Simulation summary

Compound; System; Method; Bader partial charge on the reacting W atom in the transition-state structure [e]; Bader partial charge on the reacting O atom in the transition-state structure [e]; Bader partial charge on the reacting Hf atom in the transition-state structure [e]; Bader partial charge on the reacting Cl atom in the transition-state structure [e]
(110)-oriented W with a (2×1) superstructure of O in threefold hollows (one O per two surface W atoms); "reaction HfCl4 → HfCl3* + Cl* at a full inhibitor layer of aniline (bound by aniline → C6H6N* + ½ H2; 3.5 per nm²), 1.70 nm² surface unit cell"; r2SCAN+rVV10; 0.38; -1.29; 2.44; -0.62